With r²SCAN+D4, we obtain for Al₂In₂N₂PAs (space group Pmm2) a theoretical VBM–CBM gap of 0.0 eV.

With HSE06, we obtain for ZrAgPdAl (space group F4̄3m) a theoretical VBM–CBM gap of 0.0 eV.